DFT results

compound; functional; remark; supersaturation [eV]
GaP:Be ([Be] = 10^19 cm⁻³, growth temperature 1000 °C, anion share 0.58); HSE (33% exact exchange) defect and phase energies in mass action; -; -0.103
GaSe:Cd ([Cd] = 10^17.5 cm⁻³, growth temperature 600 °C, anion share 0); HSE06 defect and phase energies in mass action; -; 0.228
crystal of GaAs with beryllium doping of 10^19.08 per cm³, thermally annealed at 475 °C following 800 °C growth at anion share 0.37 under hydrogen at 10^−1 bar; HSE (33% exact exchange) defect and phase energies in mass action; -; -0.256
zinc-doped CuAlS2 with a dopant concentration of 10^16 cm⁻³, annealed at 400 °C after growth at 950 °C, an anion share of 1, a copper share of 1 and a hydrogen partial pressure of 10^−2 bar; r2SCAN; hydrogen from H2 or its compound with the anion, whichever gives it the lower chemical potential; -1.28